{"formula": "LiScI4", "sg": "C2/m", "xc": "PET-MAD-S 1.6+D3(BJ) (machine-learned potential)", "bulk modulus [GPa]": 15}
{"formula": "Na₄H₁₂N₈C₈O₁₁F", "sg": "Cm", "xc": "PBEsol", "unit cell dimension a [Å]": 10.22, "b lattice parameter [Å]": 12.91, "cell length c [Å]": 7.458}
{"formula": "HgCu₄P₂", "sg": "C2/m", "xc": "PBEsol", "remark": "doubtful: the cells may differ in a second way, such as a distortion that only some of them made, so their differences needn't come from the stated change", "N(E) within ~0.4 eV of EF [states/eV per atom]": 0.416}
{"formula": "W₃ReSe₄Te₄", "sg": "Imm2", "case": "Se-site As (next to 3 W), with 25% arsenic", "xc": "r2SCAN+D3(BJ)", "N(E) within ~0.4 eV of EF [states/eV per atom]": 0.374}
{"formula": "SrMg2Rh2", "sg": "P4/mbm", "case": "(100) surface, 7.8 Å film", "xc": "HSE06", "theoretical bandgap energy [eV]": 0.00}
{"formula": "Zr2BN", "sg": "Cmcm", "xc": "HSE06", "remark": "doubtful: it includes the strain energy of another functional's geometry", "ΔHf [eV/atom]": -1.35}
{"formula": "(10-10)-oriented CaSn₂Te₃ surface", "sg": "P-3m1", "case": "3.9 Å thick film", "xc": "HSE06", "surface energy γ [J m-2]": 0.36}
{"formula": "LaPtAl", "sg": "Pnma", "case": "Pt-site Zn, 1-in-8 replacement", "xc": "r2SCAN+SOC", "N(E) within ~0.4 eV of EF [states/eV per atom]": 0.565}